Computed values

At the GGA-PBE level, O2 Ti1 in Pnma (-1.5% biaxial strain in the (001) plane) shows a mean electron effective mass of 1.91 m_e. In the lab, unstrained O2 Ti1 (anatase, I41/amd) shows an electron mass of 1 m_e (approximate).
At the GGA-PBEsol level, cubic perovskite PbSnO<sub>3</sub> in Pm-3m (-2% uniaxial strain along [001]) shows a mean electron effective mass of 0.25 m_e.
At the LDA level, ordered Hf<sub>0.5</sub>Zr<sub>0.5</sub>O<sub>2</sub> in Pc (+1% biaxial strain in the (100) plane) shows a mean electron effective mass of 1.21 m_e.
At the LDA level, Pb2ZrTiO6 in P4mm (+2.4% biaxial strain in the (001) plane) (remark: doubtful) shows a mean electron effective mass of 0.83 m_e.
At the GGA-PBEsol level, O3 Si1 Zn1 in C2/m (-2.25% uniaxial strain along [010]) shows a mean electron effective mass of 0.34 m_e.
At the r²SCAN level, CdZnGe4O10 in Amm2 shows a mean electron effective mass of 0.24 m_e.
At the r²SCAN level, Ba1 O4 W1 in I4<sub>1</sub>/a (at 6 GPa) shows a mean electron effective mass of 1.69 m_e.
According to GLLB-SC, C2 Hf1 Si1 in P6<sub>3</sub>mc has a mean electron effective mass of 0.44 m_e.
At the LDA level, B1 N1 in Fmm2 (-2% uniaxial strain along [010]) shows a mean electron effective mass of 0.45 m_e.
According to GGA-PBE, a 2D sheet of Mo1 S6 W2 (+4.8% uniaxial strain along a shortest lattice vector) has a mean electron effective mass of 0.35 m_e.
At the GGA-PBEsol level, Al2 O6 Sr1 Zr1 in I-42m shows a mean electron effective mass of 1.33 m_e.
At the PW91 level, Al2 Ga1 In1 O6 in R3 shows a mean electron effective mass of 0.29 m_e.
According to vdW-DF-cx, Al8 S3 Se3 Te2 in Cm (-2.25% biaxial strain in the (100) plane) has a mean electron effective mass of 0.47 m_e.
According to GGA-PBEsol, Li8 O6 Ti1 in R-3 (remark: doubtful) has a mean electron effective mass of 3.68 m_e.
According to r²SCAN, K1 O6 Sc1 Ti2 in Amm2 (remark: doubtful) has a mean electron effective mass of 2.08 m_e.
According to LDA, Ba1 O6 Sr1 Ti2 in P4/mmm has a mean electron effective mass of 0.55 m_e.
At the r²SCAN level, t-ZrO<sub>2</sub> shows a mean electron effective mass of 0.83 m_e.
According to rev-vdW-DF2, Mg1 O3 Pb2 in P4mm (remark: doubtful) has a mean electron effective mass of 0.49 m_e.
According to GGA-PBEsol, Mg6S4SeTe in P3m1 has a mean electron effective mass of 0.23 m_e.
At the vdW-DF-cx level, ordered In<sub>0.5</sub>Ga<sub>0.5</sub>S in P6<sub>3</sub>mc shows a mean electron effective mass of 0.17 m_e.
According to r²SCAN, cubic RbPbI3 in Pm-3m (on the lattice of CsPbI3) has a mean electron effective mass of 0.18 m_e.
According to PW91, 10H-ZnS has a mean electron effective mass of 0.18 m_e. Measurements on ZnS (hexagonal (C6v)) find an electron mass of 0.28 m_e (single crystal).
According to LDA, Ge2 Sc2 Te5 in P-3m1 has a mean electron effective mass of 0.48 m_e.
According to optB88-vdW, Nb2 Pd3 Te8 in Pbam (remark: doubtful: the gap is so narrow that the bands may be inverted) has a mean electron effective mass of 0.45 m_e.